First-principles data

| crystal | symmetry | functional | result |
|---|---|---|---|
| In5CdPd2 | Amm2, orthorhombic | PET-OMat-S (machine-learned potential) | volume 22.3 Å³ per atom |
| CuAsO4 | C2/c, monoclinic | TASK | calculated widest gap near the Fermi level 4.012 eV; calculated gap between filled and empty levels 1.316 eV |